Task: estimate the HSE06 hybrid DFT result for MoPt₈ (I4/mmm) (remark: without LO-TO splitting).
Answer: highest Γ-point phonon frequency 183 cm⁻¹

Q: What does HSE06 hybrid DFT give for PdSnSb₂ (Cmmm) (remark: without LO-TO splitting)?
A: The highest Γ-point phonon frequency is 188 cm⁻¹.